First-principles data

Compound & Method & Remark & Hopping barrier on the upper terrace [eV] & Hopping barrier along the step's foot [eV] & Barrier for descending the step by a hop, from its upper edge [eV] & Ehrlich-Schwoebel barrier by a hop (descent saddle less terrace saddle) [eV] & Barrier for descending the step by exchange, from its upper edge [eV] & Ehrlich-Schwoebel barrier by exchange (descent saddle less terrace saddle) [eV] \\
\hline
single Pt atom adsorbed at a close-packed step of Cu(100) & RPBE & the same calculation in r2SCAN+rVV10 missed its lab check on barriers & 0.913 & 0.439 & 1.321 & 0.389 & 0.558 & -0.373 \\
a single Co adatom at a B step (with a triangular microfacet) of Rh(111) & r²SCAN+rVV10 & this method missed its lab check on barriers; the slab's magnetism may be an artefact & 0.172 & 0.429 & 0.601 & 0.498 & 0.362 & 0.259 \\